DFT results

Crystal, Case, Method, Remark, Direction-averaged hole mass m_h (harmonic mean) [m0]
tetragonal SrWO₄, +3% uniaxial strain parallel to [110], AK13, doubtful, 3.228